Simulation summary

* ordered Mg0.25Hg0.75S0.5Te0.5 (Amm2), cell parameters taken from CdHg3S2Te2: DFT-HSE06 theoretical VBM–CBM gap 0.5 eV
* ordered Hf0.5Zr0.5Mo (Fm-3m): DFT-PBEsol (remark: without LO-TO splitting) highest-frequency Γ mode without LO–TO splitting 194 cm⁻¹
* L21 NbRu2Al: DFT-PBEsol (remark: without LO-TO splitting) highest-frequency Γ mode without LO–TO splitting 308 cm⁻¹
* CdHfAs2 (cadmium hafnium arsenide) (R-3m), cell parameters taken from MgHfAs2: DFT-r2SCAN lowest ω_opt(Γ) (< 0 if imaginary) 74.68 cm⁻¹
* Ti3N4 (titanium(IV) nitride) (C2/m): DFT-PBEsol (remark: doubtful: the gap is so narrow that the bands may be inverted) hole eff. mass (directional harmonic avg.) 0.485 m₀
* As2 Bi1 Sb1 (R3m), +1% uniaxial deformation along [1-100], cell otherwise fixed: r2SCAN+D3(BJ) (remark: without LO-TO splitting) highest-frequency Γ mode without LO–TO splitting 217 cm⁻¹
* Al4N2PAs (Pmm2): DFT (LDA) DOS near EF (about ±0.4 eV) 0.133 states/eV per atom
* Al4NAs2Bi (I-4): vdW-DF3-opt2 ΔHf -0.4 eV per atom
* CuIrS2 (copper iridium sulfide) (P21/m): PET-OMat-S (machine-learned potential) G_VRH 32.03 GPa, VRH-averaged elastic modulus E 86.51 GPa, Poisson's ratio νH in the Hill approximation 0.350, longitudinal sound velocity vl (polycrystalline) 4.424 km/s, aggregate shear-wave velocity VS 2.123 km/s, Debye temperature from elastic constants 267.8 K
* ordered Cs0.5Rb0.5SiH2 (P1): DFT-r2SCAN ΔHf -0.2 eV per atom
* ordered Cs0.25Rb0.25Li0.5I (Imm2): r2SCAN+D3(BJ)-ATM (remark: doubtful: it includes the strain energy of another functional's geometry) ΔH_mix relative to CsLiI2 (Immm) and RbLiI2 (Immm) 2.711 meV per atom
* Na2PbSnCl6 (R3): DFT (LDA) volume per atom 26 A^3/atom
* Br1 Cl5 Cs2 Po1 (I4mm), +1% biaxial strain parallel to (100): PET-MAD-S 1.6 (machine-learned potential) volume per atom 34 A^3/atom
* O7 Si2 Sn1 Ti1 (C2): MS-PBEl volume per atom 12 A^3/atom
* Hf3SnS8 (hafnium tin sulfide) (P2): WC (remark: doubtful: it includes the strain energy of another functional's geometry) ΔH_mix relative to SnS2 (Pbcn) and HfS2 (Pbcn) 4.751 meV per atom
* Sr-Ni-Cu compound SrNiCu2 (R3m): DFT-HSE06 compression modulus 58 GPa
* ordered Sn0.1Ge0.2Si0.7 (R3m): DFT-PBEsol volume per atom 22 A^3/atom
* LaAuO2 (lanthanum gold oxide) (R-3m), external pressure of 12 GPa: HISS theoretical direct gap Eg,dir 3.972 eV
* NaLaHfSnO6 (R3): SCAN+rVV10 (remark: doubtful) hole eff. mass (directional harmonic avg.) 2.544 m₀, ΔH_mix relative to NaLaSn2O6 (R3) and NaLaHf2O6 (R3) -10.63 meV per atom
* Mo2Zn2C (molybdenum zinc carbide) (P63/mmc): r2SCAN+rVV10+SOC volume per atom 14 A^3/atom
* ZnBeSe2 (I-42d), +1.5% shear strain between [110] and [001]: CHGNet 0.3.0 (machine-learned potential) E_strain 0.312 meV per atom, τ_shear 0.351 GPa
* CaBe2N2 (calcium beryllium nitride) (I4/mcm): DFT-r2SCAN compression modulus 120 GPa
* P1 Pd5 Si1 (P4/mmm): DFT-r2SCAN theoretical VBM–CBM gap 0.0 eV
* Ir-Ru compound Ir3Ru (Pm-3m): HSE12s DOS near EF (about ±0.2 eV) 0.595 states/eV per atom